{"formula": "Cr-Co compound CrCo₄", "sg": "No. 87", "case": "(110) surface, 7.7 Å film", "xc": "PBEsol+DMFT", "calculated band gap [eV]": 0.00}
{"formula": "AgZn₂GaS₄ (silver zinc gallium sulfide)", "sg": "No. 121", "case": "(100) surface, 5.5 Å film", "xc": "HISS", "calculated band gap [eV]": 3.11}
{"formula": "TaCr2S6", "sg": "P-31m", "xc": "vdW-DF-cx", "calculated band gap [eV]": 0.00}
{"formula": "LaAuS2", "sg": "C2/m", "case": "(010) surface, 9.2 Å film", "xc": "HSE06 hybrid DFT", "calculated band gap [eV]": 2.64}
{"formula": "KRbSn₂S₂O", "sg": "No. 12", "xc": "r2SCAN0", "calculated band gap [eV]": 2.21}
{"formula": "Tl₂Cu₂GeTe₄(110) surface", "sg": "No. 42", "case": "16.5 Å film", "xc": "HSE06 hybrid DFT", "calculated band gap [eV]": 1.17}
{"formula": "Y7Ni2Se2", "sg": "Imm2", "xc": "AM05", "calculated band gap [eV]": 0.00}
{"formula": "InGaSSe", "sg": "P2/m", "case": "(100) surface, 18.9 Å film", "xc": "HISS", "calculated band gap [eV]": 0.00}
{"formula": "Cu₂CrS₄ (copper chromium sulfide)", "sg": "No. 111", "case": "free-standing 2D crystal, 3 layers", "xc": "HSE06 hybrid DFT", "calculated band gap [eV]": 1.18}
{"formula": "V-W-Fe compound VWFe₂", "sg": "No. 123", "xc": "PBEsol+DMFT", "calculated band gap [eV]": 0.00}
{"formula": "Sc3RuAg2", "sg": "P4/mmm", "case": "(110) surface, 4.6 Å film", "xc": "HSE06 hybrid DFT", "calculated band gap [eV]": 0.00}
{"formula": "MnSe₂O₅(001) surface", "sg": "No. 15", "case": "7.6 Å film", "xc": "HSE06 hybrid DFT", "calculated band gap [eV]": 3.84}